Calculated properties

## hydroxylated monoclinic HfO2(-111), with 2.3 terminal OH, 2.3 bridging OH and 2.3 H2O per nm², Mo atom (bonded to 6 F, and to 2 O of the surface) of intact adsorbed MoF6, coverage 0.76 per nm²
r²SCAN on r²SCAN+rVV10 geometries results
remark: a bond of the surface opens
Bader charge on Mo in the ground state: 3.05 e